Simulation summary

- VSiO3(001) surface (C2/c), film thickness 7.4 Å: r2SCAN+D3(BJ)-ATM (remark: not the ground state) ionisation energy 4.09 eV
- Mn2Ge, (10-10) film, about 14 Å thick, with Fe for the outermost Mn: PBEsol density of states within about 0.2 eV of the Fermi energy 1.019 states/eV per atom, spin polarisation in the vicinity of the Fermi level -22.31 %, largest local magnetic moment (spin contribution) 2.472 μB